Simulation summary

m-hafnium(IV) oxide, P_O defect, on the O site with 3 Hf neighbours at a mean 2.08 Å, net spin 1 μB at charge 0 and 0 μB at charge -1 by HSE (remark: one charge is never the lowest (negative U); the host also self-traps holes; such values missed their lab check) => emission bandwidth at 0 K for hole capture by a center of charge -1 0.50 eV